Calculated properties

We ran r2SCAN+rVV10 on wz-AlN:Be,Hf with 8.33% Be and 8.33% Hf as percentages of all cation sites (stress-free, Al40Be4Hf4N48 SQS supercell, one configuration) and found that its mass density ρ is 4.118 g/cm^3, its effective polar phonon frequency normal to the c axis is 635 cm^-1 and its ω_eff,∥ of the polar phonons (∥ c) is 474 cm^-1. When Nb- and N-doped o-ZrO2 (Pca2₁), Nb on 12.5% of cation sites and N on 6.25% of anion sites (stress-free, Zr28Nb4O60N4 SQS supercell, one configuration) is calculated with r2SCAN+rVV10, the mass density ρ is 6.086 g/cm^3 and the effective frequency of the polar lattice vibrations is 305 cm^-1.